DFT results

Q: What does LAK on r2SCAN geometries give for an In atom (neighbours O at 2.02, 2.12 and 2.14 Å; H at 1.75 Å; nearest metal Zn at 2.97 Å; 1.75 Å from the defect) at an O vacancy holding one H (charge +1; as H on metal; the missing O was bonded to 2 In and 1 Zn; nearest metals In at 2.1 Å, Zn at 2.5 Å, In at 2.6 Å, Zn at 2.9 Å and Zn at 3.7 Å) in low-density amorphous structure of InGaZnO4 at 4.75 grams per cubic centimetre (remark: such values missed their lab check, which had only other elements; a learned potential made the glass)?
A: The nuclear quadrupole interaction constant C_Q(¹¹⁵In) is -394 MHz and the electric field gradient asymmetry parameter is 0.36.